Calculated properties

Compound  Space group  Case  Functional  Result
V3LiO8  P21/m, No. 11  -  hybrid DFT (HSE06)  magnetic moment 0.00 μB/atom
LiCoSn4  I4/mcm  -  DFT (PBEsol)  shear modulus 45 GPa; Young's modulus 112 GPa
Co2CrGa  Fm-3m  (110) surface  DFT (r2SCAN)  adsorption energy of H by r2SCAN -1.032 eV
InBiS2  P4/nmm, No. 129  -  hybrid DFT (HSE06)  magnetic moment 0.00 μB/atom